Computed values

Tm$_{2}$CoIn$_{8}$ (P4/mmm, no. 123) by r2SCAN → shear modulus 35 GPa, Young's modulus (Y) 89 GPa
Sr$_{7}$Mn$_{7}$O$_{20}$ (P2/m, no. 10) by r2SCAN+U → shear modulus 109 GPa, Young's modulus (Y) 267 GPa
Dy$_{5}$Ni$_{2}$In$_{4}$ (Pbam, no. 55) by r2SCAN+rVV10 → shear modulus 41 GPa, Young's modulus (Y) 105 GPa
Cu2CdSiTe2Se2 (C2) by r2SCAN → shear modulus 25 GPa, Young's modulus (Y) 65 GPa
Mn3Al2B2 (P2/m) by r2SCAN → shear modulus 103 GPa, Young's modulus (Y) 241 GPa
Y$_{3}$MgIn$_{2}$ (Cmmm, no. 65) by r2SCAN → shear modulus 32 GPa, Young's modulus (Y) 81 GPa
CsFe$_{2}$As$_{2}$ (I4/mmm, no. 139) by r2SCAN → shear modulus 25 GPa, Young's modulus (Y) 60 GPa
C40 tungsten disilicide by r2SCAN → shear modulus 166 GPa, Young's modulus (Y) 404 GPa [measured: WSi2 (I4/mmm): shear modulus = 204 GPa, Young's modulus = 468 GPa]
copper molybdate-III (P$\bar{1}$, no. 2) by r2SCAN+U → shear modulus 54 GPa, Young's modulus (Y) 139 GPa
Ag$_{2}$BeSnTe$_{4}$ (I$\bar{4}$, no. 82) by r2SCAN → shear modulus 18 GPa, Young's modulus (Y) 47 GPa
CaCu$_{3}$Mn$_{2}$Ru$_{2}$O$_{12}$ (C2/m, no. 12) by r2SCAN → shear modulus 107 GPa, Young's modulus (Y) 276 GPa
Pd$_{14}$GaSi (P4/mmm, no. 123) by r2SCAN → shear modulus 32 GPa, Young's modulus (Y) 92 GPa
Nb$_{2}$Ge (I4/mcm, no. 140) by r2SCAN → shear modulus 95 GPa, Young's modulus (Y) 244 GPa
tungsten sulfoselenide (WSeS) (Pnma, no. 62) by r2SCAN+rVV10 → shear modulus 39 GPa, Young's modulus (Y) 94 GPa
As2Se (P-3m1) by r2SCAN+D4 → shear modulus 23 GPa, Young's modulus (Y) 58 GPa
K2Si2S5 (C2/c) by r2SCAN+rVV10 → shear modulus 9 GPa, Young's modulus (Y) 24 GPa
La3BiSe6 (Cmc21) by r2SCAN → shear modulus 20 GPa, Young's modulus (Y) 52 GPa
BaSrMn$_{2}$O$_{6}$ (P6$_{3}$/mmc, no. 194) by r2SCAN+U → shear modulus 78 GPa, Young's modulus (Y) 196 GPa
Ba$_{2}$IrO$_{3}$ (Immm, no. 71) by r2SCAN → shear modulus 52 GPa, Young's modulus (Y) 134 GPa
Ag$_{3}$Sb (Pmmn, no. 59) by r2SCAN → shear modulus 19 GPa, Young's modulus (Y) 54 GPa
Cs2SiB4O9 (C2) by r2SCAN → shear modulus 26 GPa, Young's modulus (Y) 64 GPa
Ga$_{2}$SiTe (I$\bar{4}$2d, no. 122) by r2SCAN → shear modulus 36 GPa, Young's modulus (Y) 89 GPa
LaZn5 (P6/mmm) by r2SCAN → shear modulus 40 GPa, Young's modulus (Y) 102 GPa
Sm$_{2}$NiCoO$_{6}$ (P2$_{1}$/c, no. 14) by r2SCAN+U → shear modulus 77 GPa, Young's modulus (Y) 202 GPa
Sr$_{2}$Bi$_{2}$O$_{5}$ (P2$_{1}$/m, no. 11) by r2SCAN → shear modulus 28 GPa, Young's modulus (Y) 71 GPa
Sr$_{3}$Cr$_{2}$O$_{8}$ (R$\bar{3}$m, no. 166) by r2SCAN → shear modulus 37 GPa, Young's modulus (Y) 99 GPa
epsilon-tetramanganese nitride by r2SCAN → shear modulus 92 GPa, Young's modulus (Y) 224 GPa
AlRhO$_{3}$ (P6$_{3}$/mmc, no. 194) by r2SCAN → shear modulus 116 GPa, Young's modulus (Y) 301 GPa
Cs$_{2}$Na$_{2}$B$_{10}$O$_{17}$ (C2/c, no. 15) by r2SCAN → shear modulus 25 GPa, Young's modulus (Y) 61 GPa
BaSrO2 (R-3m) by r2SCAN+rVV10 → shear modulus 47 GPa, Young's modulus (Y) 120 GPa
Ca3Ag2In9 (Immm) by r2SCAN → shear modulus 24 GPa, Young's modulus (Y) 63 GPa
Ca$_{3}$Ga$_{4}$O$_{9}$ (Cmm2, no. 35) by r2SCAN → shear modulus 44 GPa, Young's modulus (Y) 115 GPa